{"formula": "Na2LiRhH6", "sg": "Fm-3m", "case": "(110) surface, 7.6 Å film", "xc": "HSE06", "film thickness measured between the outermost atomic centers [Å]": 7.496, "min. internuclear distance [Å]": 1.612}
{"formula": "La2RhSn4(010) surface", "sg": "Amm2", "case": "11.5 Å thick film", "xc": "PBEsol", "remark": "doubtful: the cell's symmetry or starting geometry may have kept it from a lower structure", "film thickness measured between the outermost atomic centers [Å]": 9.702}
{"formula": "Ba2SH2(10-11) surface", "sg": "P-3m1", "case": "10.2 Å thick film", "xc": "HSE06", "film thickness measured between the outermost atomic centers [Å]": 9.662, "min. internuclear distance [Å]": 2.465}
{"formula": "K3H2F(100) surface", "sg": "Immm", "case": "3.9 Å thick film", "xc": "HSE06", "film thickness measured between the outermost atomic centers [Å]": 4.578, "min. internuclear distance [Å]": 2.521}
{"formula": "Mo2VO6(001) surface", "sg": "P4_2/mnm", "case": "16.6 Å thick film", "xc": "r2SCAN", "remark": "doubtful: the cell's symmetry or starting geometry may have kept it from a lower structure", "film thickness measured between the outermost atomic centers [Å]": 15.71, "min. internuclear distance [Å]": 1.857}
{"formula": "Pb4CdS5", "sg": "Immm", "case": "(100) surface, 4.1 Å film", "xc": "r2SCAN", "film thickness measured between the outermost atomic centers [Å]": 2.916, "min. internuclear distance [Å]": 2.452}
{"formula": "Co3AgCu2(11-20) surface", "sg": "P3m1", "case": "7.7 Å thick film", "xc": "r2SCAN", "remark": "doubtful: the cells may differ in a second way, such as a distortion that only some of them made, so their differences needn't come from the stated change", "film thickness measured between the outermost atomic centers [Å]": 7.454}
{"formula": "FrNa2Bi(010) surface", "sg": "Pmmn", "case": "7.6 Å thick film", "xc": "r2SCAN", "film thickness measured between the outermost atomic centers [Å]": 6.776, "min. internuclear distance [Å]": 3.172}
{"formula": "Rb2SiH5F", "sg": "I4mm", "case": "(100) surface, 11.4 Å film", "xc": "HSE06", "film thickness measured between the outermost atomic centers [Å]": 10.77, "min. internuclear distance [Å]": 1.569}
{"formula": "Ba2NH(11-20) surface", "sg": "P-3m1", "case": "5.8 Å thick film", "xc": "HSE06", "film thickness measured between the outermost atomic centers [Å]": 4.027}
{"formula": "Ag2H2F5(010) surface", "sg": "Immm", "case": "4.8 Å thick film", "xc": "r2SCAN", "film thickness measured between the outermost atomic centers [Å]": 3.388, "min. internuclear distance [Å]": 0.970}
{"formula": "V2In(110) surface", "sg": "I4/mmm", "case": "4.5 Å thick film", "xc": "r2SCAN", "film thickness measured between the outermost atomic centers [Å]": 3.378}
{"formula": "KNaSmTaO5", "sg": "P4/nmm", "case": "(100) surface, 8.5 Å film", "xc": "PBEsol", "remark": "doubtful: the cells may differ in a second way, such as a distortion that only some of them made, so their differences needn't come from the stated change", "film thickness measured between the outermost atomic centers [Å]": 9.481}
{"formula": "NaHS", "sg": "R3m", "case": "(11-20) surface, 19.9 Å film", "xc": "HSE06", "film thickness measured between the outermost atomic centers [Å]": 19.07, "min. internuclear distance [Å]": 1.345}
{"formula": "Ti6Ta2Mo(0001) surface", "sg": "P-3", "case": "8.4 Å thick film", "xc": "PBEsol", "film thickness measured between the outermost atomic centers [Å]": 7.179}
{"formula": "LiF2H(10-10) surface", "sg": "R-3m", "case": "4.3 Å thick film", "xc": "HSE06", "film thickness measured between the outermost atomic centers [Å]": 3.653, "min. internuclear distance [Å]": 0.968}